Computed values

| Compound | Space group | System | Method | Remark | Result |
|---|---|---|---|---|---|
| Ni_Ti in TiSi2(111) (C54 phase, Si-terminated, site depth 1.0 Å) | - | c > b > a cell setting | rev-vdW-DF2 | this method missed its lab check on pure metals; the clean surface is partly reconstructed | energy of substituting an atom from ferromagnetic solid nickel for titanium, with the removed atom going to solid titanium 0.85 eV; segregation energy relative to the equivalent site 4.7 Å below the surface (negative if this site is favored) -1.19 eV |
| TaTiN2 | I41/amd | W(i) center, atomically ordered alloy | r²SCAN | not checked against measurements | dissolution energy of W, referenced to bulk W 9.06 eV |
| MoOCl4(ads) → MoOCl3(ads) + Cl(ads) on Si-terminated Mo5Si3(110) | - | - | RPBE//rev-vdW-DF2 | this method puts whole depositions too far uphill; a bond is so stretched that an adsorbate may be little more than its pieces | ΔE_rxn (species adsorbed separately) -1.22 eV |
| Cu(111) (clean surface) | - | reaction MoO2Cl2 → MoO2Cl* + Cl* at a full inhibitor layer of 3-hexyne (bound by hexyne → C6H9* + ½ H2; 2.7 per nm²), less one molecule per cell,, 1.48 nm² surface unit cell | r²SCAN+rVV10 | not checked against measurements; the inhibitors move aside, over an unknown barrier | reaction energy before product desorption, relative to the separated reactants -2.18 eV |